1. Cd2AlIn3O8 (R-3m): PBE mixing enthalpy with respect to Fd-3m CdIn2O4 and Fd-3m CdAl2O4 28.68 meV per atom